Computed values

Formula & Space group & System & Theory & Remark & Result \\
\hline
tetragonal Pd2Ge & I4/mmm & (111) surface & r²SCAN & - & surface energy 1.1 J/m² \\
orthorhombic Ca3Zn4Ge4 & Immm & wavelength: 920, thickness: 10 & r²SCAN & - & minimum principal-axis plasma energy ħω_p,min 1.33 eV; principal plasma energy ratio ħω_p,mid/ħω_p,max 0.60; reflectance (920 nm) 47 %; plasmonic quality factor −ε1/ε2 at 920 nm 0.00; CIE 1976 lightness (L*) 79; colour coordinate a* 0.00 \\
Mo6ZnSi & Pm-3 & - & linear response in r2SCAN & - & total EPC strength 0.41 \\
trigonal Ba8Nb7O24 & P3m1 & - & r²SCAN & the magnetic order is undecided & magnetic moment per atom 0.0 Bohr magnetons per atom \\
Pd9Te4 & P21/c & - & r²SCAN & - & principal plasma energy ratio ħω_p,mid/ħω_p,max 0.83; solar absorptance of a flat surface 40 %; T_vis (daylight, 10 nm thick film) 31 %; plasmonic quality factor −ε1/ε2 at 633 nm 0.34; reflectance (633 nm) 58 %; polarization-dependent reflectance difference (633 nm) 5 points \\
ScZr3O & Pm-3m & - & r²SCAN & - & formation energy per atom -1.2 eV/atom \\
ZnS & P6222 & - & strained cells' levels (r2SCAN, without spin-orbit coupling) & - & CBM deformation potential E_def 8.0 eV \\
orthorhombic PtSi2 & Pnnm & - & r²SCAN & - & K0 161 GPa \\